With HSE, we obtain for Al on Zn's site next to interstitial H in zinc-blende ZnS (space group F-43m) (in its lowest form at each charge) (remark: the pair may not be bound; not checked against measurements) a thermodynamic transition level ε(+2/0) relative to the valence band maximum at a hydrostatic volumetric strain of -1.5% of 1.379 eV, a thermodynamic transition level ε(+2/0) relative to the valence band maximum at a hydrostatic volumetric strain of +1.5% of 1.505 eV, a (+2/0) transition level above the valence band maximum under +2% biaxial (001) in-plane strain, for the lowest-energy orientation of 1.438 eV, an ε(+2/0) − E<sub>VBM</sub> for the lowest-energy orientation under [110] uniaxial stress at -1% strain of 1.382 eV and an ε(+2/0) − E<sub>VBM</sub> for the lowest-energy orientation under [110] uniaxial stress at +1% strain of 1.441 eV.
With r2SCAN+rVV10, we obtain for a surface O atom (bonded to 2 Hf, and to Zr of the adsorbate; 0.1 Å above the adsorbate-free surface's top heavy atom) beside the adsorbed product of the step ZrCl4 → ZrCl3* + Cl* on bare monoclinic HfO2(-111) (coverage 0.76 per nm²) (remark: the product may have lower forms) a shortest O–Hf bond length of 2.18 Å, a length of the longest oxygen–hafnium bond of 2.23 Å and a bond length between surface O and adsorbate Zr of 1.95 Å.
With DD-PBE0 on HSE06 geometries, we obtain for rhenium incorporated on the silicon sublattice in beta-Si<sub>3</sub>N<sub>4</sub> (charge 0, spin 1/2, about Cs symmetry, nucleus: Si with 4 N at 1.72 to 1.73 Å, 5.28 Å from the atom with the most spin, mean of 2 alike) (remark: the isotropic part lacks core polarization) an A<sub>iso</sub>(²⁹Si) of -2.50 MHz and a silicon-29 dipolar hyperfine coupling constant (A∥ − A<sub>iso</sub>)/2 of -0.29 MHz.
With r²SCAN, we obtain for a nitrogen–boron defect pair (N<sub>i</sub>–B<sub>Ga</sub>) in alpha-GaN (charge -1, Cs symmetry, local vibrational mode: the highest of 10, shared by the defect's N and B) a fraction of the mode's kinetic energy localized on the defect's N atom of 0.56, a fraction of the mode's kinetic energy localized on the defect's B atom of 0.36, a squared amplitude of the normalized mass-weighted eigenvector on one N atom at a distance of 1.48 Å from the defect N of 0.07 and an inclination to the c axis of the motion of the nitrogen atom in the defect of 78 deg.
With r2SCAN+rVV10, we obtain for the clean GaAs(110) surface with an adsorbed Bi_5 cluster (energetically best arrangement flat on the substrate) (remark: the flat form isn't level) a minimum Bi–Bi distance within the cluster of 2.98 Å, a shortest bond length to surface Ga of 2.71 Å, a Σq_Bader over the cluster atoms of 0.44 e, a Σm_Hirshfeld over the cluster atoms (spin only) of 0.6 μB and a cluster–substrate binding energy excluding the relaxation of the detached cluster (positive = bound) of 5.98 eV.
Calculations on chromium incorporated on the bismuth sublattice in Aurivillius-phase SrBi<sub>2</sub>Ta<sub>2</sub>O<sub>9</sub> (space group Cmc2<sub>1</sub>) (chemical potentials referenced to the elemental phases) with rev-vdW-DF2 with HSE06 band edges (remark: not checked against measurements) yield a formation energy with the Fermi level at midgap of -1.11 eV and a defect charge state q (E<sub>F</sub> at midgap) of 3 e.
Calculations on an O atom (neighbours Ga at 2.09 Å (which has 5 O), In at 2.15 Å (5 O), In at 2.18 Å (6 O), In at 2.23 Å (6 O); 2.95 Å from the defect) at interstitial H (charge -1; as H on metal; nearest metals In at 1.9 Å, In at 2.0 Å, Ga at 3.2 Å, Ga at 3.2 Å and In at 3.5 Å) in In-Ga-O in the amorphous phase (In:Ga at. ratio 1:2) with r²SCAN (remark: not checked against measurements; a learned potential made the glass; usually not the lowest form at this charge; includes a lasting rearrangement of the glass; without the cell's charged background, about 0.2 eV higher per unit of positive charge; with the core hole its sign may differ) yield an O 1s BE shift (initial state only) vs. mean O BE of the defect-free film of 0.37 eV and a ΔE<sub>B</sub>(O 1s, initial state) with respect to the same site in the defect-free cell of 0.37 eV.
Calculations on NiCp2 adsorbed on α-quartz SiO2(0001) with 9.7 geminal silanols per nm² (coverage 0.70 per nm², intact) with r2SCAN+rVV10 yield an adsorbate preparation energy of 0.01 eV.
With r²SCAN, we obtain for a hydrogen–magnesium defect pair (H<sub>i</sub>–Mg<sub>Sc</sub>) in cubic Sc<sub>2</sub>O<sub>3</sub> (space group Ia-3) (ground-state structure at each charge state q) (remark: the pair may not be bound; not checked against measurements) a lowest principal elastic dipole moment at charge -2 and E<sub>F</sub> = E<sub>v</sub> (positive sign: defect expands the lattice) of 1.7 eV, a middle of the three eigenvalues of the elastic dipole P, charge state q = -2, Fermi level pinned at the VBM, P > 0 for expansion of 3.6 eV and a largest principal value of the elastic dipole tensor in charge state -2 with the Fermi level at the VBM (positive for lattice expansion) of 4.9 eV.
With transition-state theory with Eckart tunneling on ωB97M-V//ωB97X-D3(BJ), we obtain for the gas-phase abstraction Ni(dmap)2 + CH3 → Ni(CH3N(CH3)CH2CH(CH2)O)(dmap) + CH4 (dmap: 1-dimethylamino-2-propoxide) (remark: not checked against measurements) a high-pressure-limit log₁₀(reaction efficiency per collision) at 100 °C of -10.4, a high-pressure-limit log₁₀(reaction efficiency per collision) at 200 °C of -9.3, a high-pressure-limit log₁₀(reaction efficiency per collision) at 300 °C of -8.5 and a high-pressure-limit log₁₀(reaction efficiency per collision) at 400 °C of -7.8.
With rev-vdW-DF2, we obtain for OH* on Cl-precovered Mo(321), 7.2 Cl nm⁻² (cell cross-section 1.11 nm^2) (remark: this method missed its lab check on clean surfaces) a formation energy relative to H<sub>2</sub>O(g) and H<sub>2</sub>(g) of -1.39 eV and an adsorption energy difference from the bare surface (positive if weaker) of 0.41 eV.
Calculations on missing N atom near the interface of a Si<sub>3</sub>N<sub>4</sub> film on Si(111) (4.5 Å from interface 1 in a-Si<sub>3</sub>N<sub>4</sub>, coordinated by 3 Si) with HSE (remark: one site in one model; this method missed its lab check; includes rebonding) yield a configuration-coordinate difference ΔQ between the +1 and -1 charge states of 8.6 amu^½ Å.
Calculations on the reaction Hf-O + NH3 → Hf-NH2 + H-O of one molecule with one Hf-O bond in a-La<sub>2</sub>Hf<sub>2</sub>O<sub>7</sub> (at one typical bond) with r2SCAN on r2SCAN+rVV10 geometries (remark: the same calculation in r2SCAN+rVV10 missed its lab check on reaction energies; a learned potential made the glass; the search is unsure in glasses with a metal; the attacked bond doesn't fully break) yield an E(product) − E(empty glass) − E(free molecule) of 2.11 eV.
With ωB97M-V//ωB97X-D3(BJ), we obtain for the protonolysis reaction SnCl<sub>4</sub>(g) + CH<sub>3</sub>SH(g) → Sn(CH<sub>3</sub>S)Cl<sub>3</sub>(g) + HCl(g) (remark: this method missed its lab check on activation energies) a 298 K activation enthalpy for the singlet channel measured from the separated-reactant asymptote of 54.8 kJ mol⁻¹.
With ωB97M-V/SMD//B3LYP-D4, we obtain for the aqueous cleavage of the Si-H bond of SiH(GeH3)(OH)-H (a cluster model of SiGe) by OH⁻ (3 further explicit waters, etchant at 1 mol/L, associative path) (remark: this method missed its lab check; the change with temperature is unreliable) a ΔG‡(80 °C, largest rise from reactants or any earlier minimum) of 58.3 kJ mol⁻¹ and a log10(k<sub>Eyring</sub>/s⁻¹) per bond at 80 °C with 1 mol/L etchant of 4.3.
With rev-vdW-DF2, we obtain for the elementary step Mo(PF<sub>3</sub>)<sub>6</sub>* + * → Mo(PF<sub>3</sub>)<sub>5</sub>* + PF<sub>3</sub>* on Si-terminated Mo<sub>5</sub>Si<sub>3</sub>(110) a Mo–P distance in the transition state, breaking bond of 3.77 Å, a transition-state imaginary-mode wavenumber with immobile slab atoms, sign dropped of 37 cm-1, a net charge on the adsorbate at the saddle point (Bader partitioning) of -0.21 e and a ZPE correction to E<sub>a</sub>,fwd of -0.05 eV.